Calculated properties

compound & case & method & remark & result \\
\hline
SiHSiH/Ru(10$\bar{1}$5) & - & RPBE//rev-vdW-DF2 & the same calculation in rev-vdW-DF2 missed its lab check; an adsorbate has partly split & reaction energy of formation from gaseous SiH$_4$ and gaseous H$_2$ -4.02 eV \\
oxygen interstitial defect in a-In-Ga-O, In/Ga = 1/1 & at a site where it rests at charge 0 as a peroxide ion, with O bonded to Ga at 1.95 Å, and O bonded to Ga at 1.92 Å, Ga at 1.96 Å, Fermi level at the conduction band minimum, against ½O2 & HISS & a learned potential made the glass; not checked against measurements, and a related check on crystals missed; a single hole may be bound too weakly; one site in one model & E^f (q = -1) -0.35 eV \\
CH2OH adsorbed on Cu(111) & - & RPBE//rev-vdW-DF2 & the same calculation in rev-vdW-DF2 missed its lab check & formation energy (gas-phase references: CH$_4$, H$_2$O, H$_2$) 2.64 eV \\
an O vacancy near the interface of amorphous Hf0.5Zr0.5O2 on amorphous SiO2 & 5.6 Å into the amorphous Hf0.5Zr0.5O2 from interface 1, at a site bonded to 3 Zr, Fermi level at the VBM of amorphous Hf0.5Zr0.5O2, against O2 molecules & hybrid DFT (HSE06) & one site in one model; not converged with the cell's size; a lower structure may be missing; not checked against measurements & defect formation energy E$_f$ for q = +2 -2.46 eV \\
F_O defect in melt-quenched amorphous InGaZnO$_4$ (quench rate: 270 K/ps) & O site with Ga–O = 1.82 Å and In–O = 2.14, 2.32 Å before defect formation, E$_F$ = E$_{CBM}$, chemical potentials from ½F$_2$ and ½O$_2$ & DFT (r2SCAN) & a learned potential made the glass; not checked against measurements; one site in one model; in a larger cell the conduction band may take its electrons & E^f (q = -1) 0.78 eV \\
Cl_i in a-In-Ga-Zn-O (In:Ga:Zn = 2:1:2) & at a site where it rests at charge -1 as a chloride ion, with Cl bonded to Zn at 2.42 Å, In at 2.62 Å, In at 2.72 Å, Zn at 2.84 Å, Fermi level at the conduction band minimum, against ½Cl2 & HSE06 (relaxed in HSE06) & a learned potential made the glass; not checked against measurements; one site in one model; the glass itself moved as HSE06 relaxed it & E^f (q = -1) -0.89 eV \\
Cu(hfac) adsorbed on Al-terminated θ-CuAl2(001) & hfac: hexafluoroacetylacetonate & RPBE//rev-vdW-DF2 & the same calculation in rev-vdW-DF2 missed its lab check & formation energy w.r.t. Cu(s) + H$_2$O(g) + CH$_4$(g) + HF(g) + H$_2$(g) 9.90 eV \\
Cl on O's site in amorphous In-Zn oxide (In:Zn = 5:1) & mean over sites, Fermi level at the conduction band minimum, against ½Cl2 and ½O2 & DD-PBE0 & a learned potential made the glass; not checked against measurements; some sites trap no further electrons & E^f (q = +1) 1.13 eV \\
SiClN(CH$_3$)$_2$ on Si-terminated C54-TiSi$_2$(111) & - & rev-vdW-DF2 & this method missed its lab check & formation energy with respect to gaseous CH$_4$, NH$_3$, SiH$_4$, HCl and H$_2$ -0.20 eV \\
CHNH$_2$* on the Ni-terminated δ-Ni$_2$Si(100) surface (axes b < a < c) & - & r2SCAN+rVV10//rev-vdW-DF2 & the same calculation in rev-vdW-DF2 missed its lab check & formation energy (gas-phase references: CH$_4$, NH$_3$, H$_2$) 1.11 eV \\
CNH2 adsorbed on Si-terminated PtSi(011) (axes b < a < c) & - & optB88-vdW//rev-vdW-DF2 & the same calculation in rev-vdW-DF2 missed its lab check; the surface itself rearranges & formation energy (gas-phase references: CH$_4$, NH$_3$, H$_2$) 1.97 eV \\
O_i in a-In-Ga-Zn-O (In:Ga:Zn = 1:4:1) & site-averaged, E$_F$ at the CBM, relative to ½O$_2$ & HISS & a learned potential made the glass; not checked against measurements, and a related check on crystals missed & E^f (q = 0) 0.85 eV; E^f (q = -2) -2.64 eV \\
an interstitial O2 molecule in amorphous In-Zn oxide (In:Zn = 1:1) & at a site beside a void where it rests at charge -1 as a superoxide ion, with O bonded to Zn at 1.99 Å, Zn at 2.09 Å, and O bonded to Zn at 2.32 Å, In at 2.41 Å, Fermi level at the conduction band minimum, against O2 gas & DFT (r2SCAN) & a learned potential made the glass; not checked against measurements, and a related check on crystals missed; without dispersion; one site in one model & E^f (q = -1) 0.94 eV \\
TaCp(CO)2 adsorbed on Si-terminated TaSi2(10-12) & - & r2SCAN+rVV10//rev-vdW-DF2 & the same calculation in rev-vdW-DF2 missed its lab check; the surface itself rearranges & formation energy referenced to solid Ta and gas-phase CH$_4$, H$_2$O and H$_2$ 7.93 eV \\
interstitial molecular O$_2$ in amorphous In-Ga-Zn-O with In:Ga:Zn of 4:1:1 & site adjoining a void, optimized at q = 0 to O$_2$ of spin multiplicity 3, one O with a 2.33 Å bond to Zn, the other with no M–O bond, ε$_F$ at the CBM, chemical potential from O$_2$ gas & DD-PBE0 & a learned potential made the glass; not checked against measurements, and a related check on crystals missed; without dispersion; one site in one model & E^f (q = 0) 1.03 eV; E^f (q = -1) 0.40 eV; E^f (q = -2) -0.36 eV \\
an O vacancy near the interface of SiO2 on Si3N4 & 4.1 Å into the amorphous SiO2 from interface 2, at a site bonded to 2 Si, Fermi level at the VBM of amorphous Si3N4, against O2 molecules & hybrid DFT (HSE06) & one site in one model; not checked against measurements & defect formation energy E$_f$ for q = +1 4.52 eV; defect formation energy E$_f$ for q = 0 6.50 eV \\